Calculated properties

Task: estimate the DFT-r2SCAN result for VPd7 (I4/mmm, no. 139) (ε_biax = +3% in the (110) plane, all other strains zero).
Answer: mean distance to the closest neighbouring atom 2.732 Å, d_min(V–first shell) 2.720 Å and longest center-to-vertex distance in the V coordination polyhedron 2.848 Å

Task: estimate the r²SCAN+rVV10 result for H4GeNCl3 (R3, no. 146) (fixed H4SnNCl3 cell).
Answer: mean distance to the closest neighbouring atom 1.612 Å and average Ge-site bond length (3 nearest neighbors) 2.362 Å

Q: What does DFT-PBEsol give for full-Heusler Co2MnGa (ε_biax = +3.6% in the (001) plane, all other strains zero)?
A: The mean distance to the closest neighbouring atom is 2.499 Å, the d_min(Mn–first shell) is 2.499 Å and the longest center-to-vertex distance in the Mn coordination polyhedron is 2.499 Å.

Task: estimate the DFT-r2SCAN result for ZrRu5Si4 (P4/mmm) (+3.38% shear strain between [001] and [100]).
Answer: mean distance to the closest neighbouring atom 2.504 Å, d_min(Zr–first shell) 2.843 Å and longest center-to-vertex distance in the Zr coordination polyhedron 3.250 Å